First-principles data

CaCo4As3 (P4/mmm)
functional: PBE
net magnetic moment: 0.0 μB per atom

FeVO3 (R-3)
functional: HSE06
net magnetic moment: 0.6 μB per atom
measured: FeVO3 (phase not stated): saturation moment per atom 0.03 μB (4.2 K, at 11 kG, weak net moment, vibrating coil magnetometer)

KAu3S2 (P6_3/mmc)
functional: HSEsol
net magnetic moment: 0.0 μB per atom

Zn2GaSi2As5 (C2)
functional: r2SCAN
net magnetic moment: 0.0 μB per atom